Computed values

r2SCAN on r2SCAN+rVV10 geometries run on pristine iridium (111) substrate, C atom (bonded to N and 3 C; one of 2 alike) of intact adsorbed W(NtBu)2(NMe2)2, adsorbate coverage of 0.63 per nm² (remark: a charge-transfer final state, so the main line may lie higher) finished: Bader charge of C with the core hole (hole charge included) = -0.64 e, increase in the adsorbate's Bader electron population with the core hole (an overestimate of the charge transfer) = 0.65
r2SCAN + T-matrix and Boltzmann transport run on 4H-SiC in P63mc, Cu on Si's site, 4H polytype, hexagonal (h) Si site, charge -2, 1 unpaired electron, no free-carrier scattering, 1e20 defects/cm³ (remark: this method missed its lab check on dopants that give free carriers; leaves out scattering by the defect's spin or reorientation; rough, as its electronic state depends on the k-points; sensitive to a small gap between the defect's levels) finished: average mass-only phonon-defect scattering rate at 2 THz = 0.13 ns⁻¹, average mass-only phonon-defect scattering rate at 3 THz = 0.76 ns⁻¹, average mass-only phonon-defect scattering rate at 4 THz = 3.2 ns⁻¹, average mass-only phonon-defect scattering rate at 6 THz = 48 ns⁻¹, average mass-only phonon-defect scattering rate at 8 THz = 130 ns⁻¹, average mass-only phonon-defect scattering rate at 12 THz = 52 ns⁻¹